First-principles data

- DyBi2O4Br [P4/mmm], at 600 K: DFT (r2SCAN) 50% thermal conductivity accumulation frequency at 100 nm grain size 63 1/cm, 90% thermal conductivity accumulation frequency at 100 nm grain size 329 1/cm
- ZnPtF6 [P-31c], evaluated at temperature T = 300 K: DFT (r2SCAN) 50% thermal conductivity accumulation frequency at 100 nm grain size 63 1/cm, 90% thermal conductivity accumulation frequency at 100 nm grain size 171 1/cm
- TmCoO3 (thulium cobaltite) [Pnma], evaluated at temperature T = 300 K: r2SCAN+U 50% thermal conductivity accumulation frequency at 100 nm grain size 90 1/cm, 90% thermal conductivity accumulation frequency at 100 nm grain size 316 1/cm
- Ag2Cu2TeO6 [C2/m], evaluated at temperature T = 600 K: DFT (r2SCAN) 50% thermal conductivity accumulation frequency at 100 nm grain size 96 1/cm, 90% thermal conductivity accumulation frequency at 100 nm grain size 237 1/cm
- In2SnO5 [Pnma], evaluated at temperature T = 300 K: DFT (r2SCAN) 50% thermal conductivity accumulation frequency at 100 nm grain size 62 1/cm, 90% thermal conductivity accumulation frequency at 100 nm grain size 299 1/cm
- cubic double perovskite Ba2ScTaO6, evaluated at temperature T = 300 K: DFT (r2SCAN) 50% thermal conductivity accumulation frequency at 100 nm grain size 123 1/cm, 90% thermal conductivity accumulation frequency at 100 nm grain size 312 1/cm
- SrCu2O3 [Cmmm], at 300 K: DFT (r2SCAN) 50% thermal conductivity accumulation frequency at 100 nm grain size 103 1/cm, 90% thermal conductivity accumulation frequency at 100 nm grain size 273 1/cm
- HfNb3O6 [R-3], at 600 K: DFT (r2SCAN) 50% thermal conductivity accumulation frequency at 100 nm grain size 67 1/cm, 90% thermal conductivity accumulation frequency at 100 nm grain size 157 1/cm